Calculated properties

When BaCaO6Zr2 [Amm2] is calculated with MACE-MPA-0 (machine-learned potential) (remark: without LO-TO splitting), the maximum zone-center phonon frequency (no LO-TO splitting) is 758 cm-1.

When LiCuVF6 [P312] is calculated with CHGNet 0.3.0 (machine-learned potential) (remark: without LO-TO splitting), the maximum zone-center phonon frequency (no LO-TO splitting) is 400 cm-1.